Calculated properties

Crystal	System	Functional	Remark	Rh–C distance in the transition state, breaking bond [Å]	ν‡ (magnitude of the imaginary frequency, fixed slab) [cm⁻¹]	net Bader charge on the adsorbate in the activated complex [e]	ZPE correction to the forward barrier [eV]
formation of Rh(CO)$_{2}$* and CH$_{2}$CHCH$_{2}$* from Rh(CH$_{2}$CHCH$_{2}$)(CO)$_{2}$* on rhodium (211) precovered with NH at an areal density of 7.5 × 10¹⁴ cm⁻²	1.07 nm² surface supercell	rev-vdW-DF2	the layer rearranges into a higher form than its reference, and a lower one may exist	2.53	102	-0.50	-0.01